Simulation summary

AsO$_3$Ti in C2; r2SCAN+U+rVV10; energy above competing phases 37 meV/atom
ClF$_5$ (chlorine(V) fluoride) in Cmc2$_1$, (110) surface plane; r²SCAN; ionization energy 9.41 eV